Computed values

Q: What does r²SCAN+rVV10 give for C₂₀H₃₄N₄O₄S₂ (P-1)?
A: The average atomic basin volume of carbon from Bader analysis is 8.3 Å^3, the average atomic basin volume of hydrogen from Bader analysis is 5.9 Å^3, the average atomic basin volume of oxygen from Bader analysis is 17.5 Å^3, the average atomic basin volume of nitrogen from Bader analysis is 15.4 Å^3 and the average atomic basin volume of sulfur from Bader analysis is 26.2 Å^3.